compound	space group	system	theory	E_strained − E_unstrained [meV per atom]	tension-positive uniaxial stress [GPa]
CdN6	C2	+2.4% uniaxial strain along [100]	LDA	0.841	0.830